- ferroelectric orthorhombic HfO$_{2}$, N$_{\mathrm{O}}$–N$_{\mathrm{O}}$ center, charge +3, spin 1/2, on the O site with 3 Hf at a mean 2.10 Å and the O site with 4 Hf at a mean 2.18 Å, about C1 symmetry, nucleus: Hf with 6 O at 1.96 to 2.35 Å and 2 N at 2.21 to 2.70 Å, 2.7 Å from the atom with the most spin: PBEsol on HSE06 geometries (remark: the electron may be partly the host's own; the isotropic part lacks core polarization) A$_{iso}$(¹⁷⁷Hf) 67.7 MHz, ¹⁷⁷Hf anisotropic hyperfine parameter b (A∥ = a + 2b) 7.10 MHz
- ordered Hf$_{0.5}$Zr$_{0.5}$O$_{2}$ (Pc), La$_{\mathrm{Zr}}$ defect, polar orthorhombic phase, Hf and Zr in alternate (001) planes, charge +1, spin 1, about C1 symmetry, nucleus: Hf with 7 O at 2.02 to 2.27 Å, 8.31 Å from the atom with the most spin: r2SCAN on HSE06 geometries (remark: a lower, rearranged state exists; the defect's images may have set the spin's place; the isotropic part lacks core polarization) A$_{iso}$(¹⁷⁷Hf) 6.42 MHz, ¹⁷⁷Hf anisotropic hyperfine parameter b (A∥ = a + 2b) 2.50 MHz